Computed values

SrRhZnSi2 (space group I-4m2) was studied in r2SCAN meta-GGA, where its wavelength of the dip in reflectivity equals 600 nm and its reflectance at the dip equals 31 %.

CaMg2Si2 (space group I4/mmm) was studied in r2SCAN meta-GGA, where its wavelength of the dip in reflectivity equals 400 nm and its reflectance at the dip equals 43 %.

Ca2Zn4GaSi3 (space group P-4m2) was studied in r2SCAN meta-GGA, where its wavelength of the dip in reflectivity equals 740 nm and its reflectance at the dip equals 41 %.

CuMnSe2 (space group P-4m2) was studied in r2SCAN meta-GGA, where its wavelength of the dip in reflectivity equals 680 nm and its reflectance at the dip equals 3 %.